First-principles data

crystal & space group & functional & remark & computed offset of the absorption onset above the band gap [eV] & E$_{onset}$ (direct absorption, α = 10/μm) [eV] & optical absorption coefficient for vertical transitions at a wavelength of 589 nm [per μm] & ideal solar conversion efficiency of a 0.5 micron thick PV cell without phonon-assisted absorption [%] \\
\hline
LaAsP & P2$_{1}$/c & r²SCAN shifted to the HSE06 gap & - & 0.94 & 1.49 & 24 & 3.0 \\
Ra$_{2}$CuHgO$_{4}$ & P4/mmm & r²SCAN shifted to the HSE06 gap & - & 0.87 & 2.73 & 0.00 & 5.2 \\
AuBa2N & R-3m, #166 & r²SCAN+rVV10 shifted to the HSE06 gap & - & 0.10 & 1.76 & 22 & 29.1 \\
Er$_{6}$NiI$_{10}$ & P$\bar{1}$ & r²SCAN+rVV10 shifted to the HSE06 gap & 4f levels left out & 0.16 & 1.37 & 13 & 27.1 \\